Simulation summary

formula & space group & functional & remark & result \\
\hline
Mg₂ZnNi₃O₆ & P2/m & r2SCAN & - & largest atomic moment 1.57 μB; magnetisation 0.00 T; lead of parallel spins over the best other order -188 meV per magnetic atom \\
KNi₂F₆ & Fm3̄m & r2SCAN & - & largest atomic moment 1.39 μB; magnetisation 0.31 T; size of the spin polarisation at Fermi level 100 %; lead of parallel spins over the best other order 8 meV per magnetic atom \\
Mn₅O₆ & C2/m & r2SCAN & - & largest atomic moment 3.94 μB; magnetisation 0.51 T; size of the spin polarisation at Fermi level 11 %; lead of parallel spins over the best other order -65 meV per magnetic atom \\
Sc₂Zr₃CSb₃ & P6₃/mcm & r2SCAN & - & largest atomic moment 0.21 μB; magnetisation 0.03 T; size of the spin polarisation at Fermi level 3 %; lead of parallel spins over the best other order 1.8 meV per magnetic atom \\
TcO(SO4) & Pna21 & r2SCAN & - & largest atomic moment 1.14 μB; magnetisation 0.00 T; lead of parallel spins over the best other order -317 meV per magnetic atom \\
Co₄AlSi₃ & R3 & PBE & - & largest atomic moment 0.26 μB; magnetisation 0.13 T; size of the spin polarisation at Fermi level 73 %; lead of parallel spins over the best other order 6 meV per magnetic atom \\
BiMnAsO₆ & P312 & r2SCAN+U & - & largest atomic moment 2.59 μB; magnetisation 0.00 T; lead of parallel spins over the best other order -5 meV per magnetic atom \\
CsCoCl₄ & P2₁/c & r2SCAN+U & - & largest atomic moment 2.12 μB; magnetisation 0.14 T; lead of parallel spins over the best other order 1 meV per magnetic atom \\
Gd3AlO6 & Cmc21 & r2SCAN & - & largest atomic moment 6.86 μB; magnetisation 0.60 T; lead of parallel spins over the best other order -3 meV per magnetic atom \\
FeNbTe₃ & P2₁/m & r2SCAN+rVV10 & - & largest atomic moment 2.85 μB; magnetisation 0.00 T; lead of parallel spins over the best other order -82 meV per magnetic atom \\
MnFe₂O₂F₄ & Pnnm & r2SCAN+U+rVV10 & - & largest atomic moment 4.22 μB; magnetisation 0.00 T; lead of parallel spins over the best other order -168 meV per magnetic atom \\
VCr2H5 & P63/mmc & r2SCAN & - & largest atomic moment 1.95 μB; magnetisation 0.00 T; size of the spin polarisation at Fermi level 0.0 %; lead of parallel spins over the best other order -217 meV per magnetic atom \\
Cd₃Fe(SO₄)₄ & Pm & PBEsol & the magnetic order is undecided & largest atomic moment 3.39 μB; magnetisation 0.16 T \\
Na₂CuGaF₇ & Imma & r2SCAN & - & largest atomic moment 0.77 μB; magnetisation 0.00 T; lead of parallel spins over the best other order -28 meV per magnetic atom \\
Co2SbTe & P-6m2 & r2SCAN & - & largest atomic moment 1.50 μB; magnetisation 0.43 T; size of the spin polarisation at Fermi level 46 %; lead of parallel spins over the best other order 37.7 meV per magnetic atom \\
MnMoN₂ & P6₃/mmc & r2SCAN & - & largest atomic moment 3.92 μB; magnetisation 0.00 T; lead of parallel spins over the best other order -166 meV per magnetic atom \\